DFT-HSE06 run on rhombohedral ZnCd5MgTe7 (R3m), neutral missing Te atom (site 6 of 7), 42-atom simulation cell finished: average outward movement of the atoms coordinating the defect site = -0.397 angstrom, maximum atomic displacement in the host lattice = 0.810 angstrom
DFT (LDA) run on monoclinic GaIn5P6 (100) surface (C2), 6.2 Å thick film (remark: doubtful: it includes the strain energy of another functional's geometry) finished: surface energy σ = 0.9 J/m2
EAM (force field) run on rhombohedral AgW6 (11-20) surface (R-3), 11.9 Å thick film finished: surface energy σ = 3.2 J/m2
SG4 run on trigonal InGeTe3 (P-31m), two-dimensional structure, number of layers: 2 finished: ionization potential = 5.1 eV
N12-SX run on orthorhombic NaO (110) surface (Cmce), 4.3 Å thick film finished: theoretical electronic band gap = 2.9 eV
DFT-PBEsol run on trigonal Ni3CoRu2 (11-20) surface (P3m1), 3.9 Å thick film finished: work function Φ = 4.5 eV
SevenNet-l3i5 (machine-learned potential) run on tetragonal Ni3Co2 (I4/mmm) finished: elastic stiffness c44 = 147.5 GPa, VRH Poisson's ratio = 0.287, speed of sound (longitudinal, polycrystalline) = 6.303 km/s, polycrystalline transverse sound velocity = 3.443 km/s, Debye temperature (elastic) = 518.4 K
HISS run on tetragonal Ga6PdBa (P4/mmm), Li dopant on a Pd site, 1 out of 4 finished: N(E) within ~0.4 eV of E_F = 0.236 states/eV per atom
DFT-r2SCAN run on rhombohedral SnAuSb (R3) finished: a = 6.860 angstrom, lattice constant c = 16.87 angstrom
DFT (LDA) run on tetragonal BiTi2Sc2Sb (I4mm), Si dopant on a Sb site, 1 out of 5 finished: N(E) within ~0.4 eV of E_F = 1.170 states/eV per atom
rev-vdW-DF2 run on cubic CuAgScY (110) surface (F-43m), 9.7 Å thick film finished: work function Φ = 3.6 eV
DFT-r2SCAN run on CaZnAs (C2/m), (010) surface, 6.3 Å film finished: EA = 3.2 eV
DFT-r2SCAN run on monoclinic Zn2CdMgSe3S (Cm) finished: theoretical electronic band gap = 1.8 eV
AM05 run on tetragonal Au8TaSc (P4/m) finished: N(E) within ~0.4 eV of E_F = 0.378 states/eV per atom
DFT-PBEsol run on monoclinic Al3Mo5 (C2/c) finished: a = 11.04 angstrom, lattice parameter b = 9.868 angstrom, lattice constant c = 4.944 angstrom
DFT-PBEsol run on monoclinic Zr6C3O2 (C2/m) finished: formation energy = -1.6 eV per atom